DFT results

When rhombohedral cesium strontium fluoride in R-3, No. 148 is calculated with DFT (r2SCAN), the magnetization M is 0.00 μ_B/atom. When ThAg2 in P6/mmm is calculated with phonons alone in r2SCAN, at 300 K, the r2SCAN electron mean free path at 300 K is 9.5 nm. When Ti2PoO6 in P-31m is calculated with DFT (r2SCAN), the heat of formation is -2.58 eV per atom. We ran DFT (PBE) on cubic CaYAu2 in Fm-3m, No. 225 (wavelength: 633, thickness: 10) and found that its lowest plasma energy Ep over electric-field directions is 5.85 eV, its reflectivity at 633 nm is 45 %, its plasmonic figure of merit −ε′/ε″ at 633 nm is 0.45, its lightness index L* is 67, its a* value is 10 and its CIELAB b* is -4. When NaCdP in Pnma is calculated with hybrid DFT (HSE06), the calculated minimum direct band gap is 0.86 eV, the density is 4.39 g cm⁻³ and the energy above the lowest-energy combination of other phases is -88 meV atom⁻¹. When Ca2ZnGa2Si in P-6m2 is calculated with DFT (r2SCAN), the heat of formation is -0.55 eV per atom. We ran r2SCAN+rVV10 on LiTl3Bi in I4mm and found that its density is 10.36 g cm⁻³, its energy above the lowest-energy combination of other phases is 122 meV atom⁻¹, its cohesive energy per atom is 2.31 eV per atom and its DOS at EF is 0.32 per eV per atom. We ran r2SCAN+rVV10 with independent particles and HSE06's gap, where absorption reaches 1 per μm on monoclinic YOBr3 in P2_1, No. 4 (remark: by direct transitions alone, 0.29 eV above the indirect gap) and found that its threshold energy hν for an absorption coefficient of 1 per micron is 3.16 eV. We ran DFT (r2SCAN) on SrIr2Ga2 in I4/mmm and found that its heat of formation is -0.64 eV per atom. We ran DFT (r2SCAN) on Li3LaO3 in P21/m and found that its atomic volume is 11.9 Å3/atom. We ran r2SCAN+rVV10 on rhombohedral zinc chloroborate in R3c, No. 161 and found that its lowest optical phonon frequency ω_opt(Γ) is 89 cm⁻¹ and its highest zone-centre phonon wavenumber with the longitudinal-optical (LO) correction is 1418 cm⁻¹. We ran the Bethe-Salpeter equation (on r2SCAN's bands, from HSE06's gap) on Cs2GeBr2F4 in I4/mmm (gap: HSE06) and found that its first bright exciton energy (based on the HSE06 gap) is 4.20 eV. When tetragonal Pd2HgH2 in I4/mmm, No. 139 is calculated with DFT (r2SCAN), the magnetization M is 0.00 μ_B/atom. We ran DFT (r2SCAN) on hexagonal AcSi3 in P6_3/mmc, No. 194 and found that its minimum over directions of the r2SCAN phonon-limited resistivity ρ at 300 K is 11.56 micro-ohm cm. When cubic PdGa2Cl6 in Fm-3m, No. 225 is calculated with hybrid DFT (HSE06), the calculated minimum direct band gap is 1.62 eV. When AcBiI in Cmcm is calculated with r2SCAN+rVV10, the atomic volume is 39.0 Å3/atom.